Calculated properties

formula, space group, functional, result
SrSnSe₂, No. 26, r²SCAN+rVV10, mean Bader basin volume (Sr) 19.0 Å³; mean Bader basin volume (Sn) 25.1 Å³; mean Bader basin volume (Se) 33.6 Å³
CuTaVS4, Imma, r²SCAN, mean Bader basin volume (Cu) 13.3 Å³; mean Bader basin volume (Ta) 12.3 Å³; mean Bader basin volume (V) 10.1 Å³; mean Bader basin volume (S) 22.4 Å³
Y₆PtSe₅, No. 12, r²SCAN, mean Bader basin volume (Y) 15.9 Å³; mean Bader basin volume (Pt) 37.2 Å³; mean Bader basin volume (Se) 32.4 Å³
LaMg₄Zn₈, No. 139, r²SCAN, mean Bader basin volume (La) 23.8 Å³; mean Bader basin volume (Mg) 7.1 Å³; mean Bader basin volume (Zn) 21.2 Å³